DFT results

We ran RPBE on Ge4S2SeTe (space group Cm) (remark: doubtful: it includes the strain energy of another functional's geometry) and found that its energy relative to the Pm order with 22% unlike pairs is -2.576 meV/atom.